Simulation summary

According to r2SCAN with HSE06 band edges, ErSi/InAs(001) (remark: this method failed a lab check: a barrier's change between two contacts on one III–V crystal; this method failed a lab check: a barrier's change between two nitrides or other such compounds on Si or Ge; 4f levels left out) has a Schottky barrier to the conduction band of -0.63 eV and a Schottky barrier to the valence band of 0.88 eV.

According to r2SCAN+rVV10 with HSE06 band edges, the h-BN monolayer/Ir(111) interface has a Schottky barrier to the conduction band of 3.711 eV and a Schottky barrier to the valence band of 1.91 eV.

According to r2SCAN with HSE06 band edges, WP2 on 6H-SiC(000-1) (remark: this method failed its lab check) has a Schottky barrier to the conduction band of 1.54 eV and a Schottky barrier to the valence band of 1.37 eV.

According to r2SCAN with HSE06 band edges, PtSn/Ge(001) (remark: this method failed its lab check) has a Schottky barrier to the conduction band of 0.68 eV and a Schottky barrier to the valence band of -0.03 eV.

According to r2SCAN+rVV10 with HSE06 band edges, the InSe monolayer/TiTe₂ interface (remark: this method failed a lab check: a barrier's change between two contacts, against spectra) has a Schottky barrier to the conduction band of 0.896 eV and a Schottky barrier to the valence band of 1.516 eV.

According to r2SCAN with HSE06 band edges, HfZn₂/AlN(0001) (remark: this method failed its lab check) has a Schottky barrier to the conduction band of 2.06 eV and a Schottky barrier to the valence band of 3.55 eV.

At the r2SCAN with HSE06 band edges level, La₂Ni₃/Ge(110) (remark: this method failed its lab check) shows a Schottky barrier to the conduction band of 0.69 eV and a Schottky barrier to the valence band of -0.03 eV.

According to r2SCAN+rVV10 with HSE06 band edges, the PdSe₂ monolayer/HfSiS interface (remark: this method failed a lab check: a barrier's change between two contacts, against spectra) has a Schottky barrier to the conduction band of 0.996 eV and a Schottky barrier to the valence band of 1.249 eV.